Formula	Symmetry	System	Functional	Remark	Result
Ni5Ag4	#12	-	WC	-	magnetic moment per atom 0.30 μB/atom
CrSb3Se4S4	#12	-	PBEsol+DMFT	-	calculated band-gap energy 0.00 eV
GaMnInF6	#149	-	r2SCAN	-	hole effective mass mh* harmonically averaged over directions 2.821 mₑ; highest spin magnetic moment among all atomic sites 4.437 Bohr magnetons
Pt2CuZn	P4/mmm	-	vdW-DF-cx	-	near-Fermi-level density of states (DOS, window half-width ≈ 0.4 eV) 0.555 states/eV per atom
FeTl3Cl5	#69	-	r2SCAN	-	calculated largest energy gap near the Fermi level 1.377 eV; calculated ε(lowest unoccupied) − ε(highest occupied) 0.516 eV
Fe2Cs2TeI7	#1	middle pair	r2SCAN	not the ground state; doubtful: it includes the strain energy of another functional's geometry	energy of the pair relative to the two isolated defects -0.621 eV
ZrTa3V8	P3m1	neutral V vacancy (site 3 of 4), 36-atom cell	HISS	-	near-Fermi-level density of states (DOS, window half-width ≈ 0.4 eV) 0.771 states/eV per atom
Pd6MnHf	#123	platinum-on-palladium substitution (next to 4 Hf and 8 Pd), 1 in 24	r2SCAN	-	substitution energy -0.37 eV
VFr2Br6	#225	iron-on-vanadium substitution, 1 in 4	r2SCAN	-	spin polarization near the Fermi level 70.10 %; total magnetization of the cell 7 Bohr magnetons; highest spin magnetic moment among all atomic sites 3.870 Bohr magnetons
Bi4Ga4CdS	#160	-	r²SCAN+D4	-	formation energy -0.15 eV/atom
Sr2Y2Au2SeS5	Pm	-	SOGGA11	-	V/N 24.8 Å^3/atom
CrHfSi	#62	vanadium-on-hafnium substitution, 1 in 8	HISS	-	near-Fermi-level density of states (DOS, window half-width ≈ 0.4 eV) 0.307 states/eV per atom
Ni2AgSn	Ama2	(100) surface, 8.8 Å film	HSE06	doubtful: it includes the strain energy of another functional's geometry	surface energy σ 0.97 J/m2
SnInI3	#63	selenium-on-iodine substitution (site 2 of 2), 1 in 18	PBEsol	-	total magnetization of the cell 1 Bohr magnetons; highest spin magnetic moment among all atomic sites 0.230 Bohr magnetons
BaLaNO	Pca21	neutral N interstitial, 32-atom cell	r²SCAN0	-	calculated largest energy gap near the Fermi level 2.371 eV; calculated ε(lowest unoccupied) − ε(highest occupied) 2.371 eV; total magnetization of the cell 1 Bohr magnetons; highest spin magnetic moment among all atomic sites 0.278 Bohr magnetons
Ti2Hf2N3	#12	-	SevenNet-0 (machine-learned potential)	-	formation energy -1.64 eV/atom
HfBi2SrO6	#146	neutral oxygen self-interstitial, 30-atom cell	r2SCAN	-	maximum atomic displacement in the host lattice 1.105 Å
CdHgZnS3	P21	(100) surface, 12.0 Å film	SevenNet-0 (machine-learned potential)	-	surface energy σ 0.26 J/m2
ZnRu2V	#225	(110) surface plane, 4.2 Å film	r²SCAN+SOC	-	work function φ 4.78 eV
PdZr6Se2	#189	-	PBEsol	-	K0 132 GPa
NbPbO3	#221	-	TPSS	-	near-Fermi-level density of states (DOS, window half-width ≈ 0.4 eV) 0.397 states/eV per atom
Co5Ta4	#139	(100) surface plane, 12.0 Å film	MVS	-	work function φ 3.81 eV
Ba2SrB2O6	R-3m	La substituting for Sr, 1 in 4	v2-sregTM	-	calculated largest energy gap near the Fermi level 3.350 eV; calculated ε(lowest unoccupied) − ε(highest occupied) 0.000 eV
antiferrodistortive TiSrO3	-	tungsten-on-strontium substitution, 1 in 8	PBEsol	-	substitution energy 8.75 eV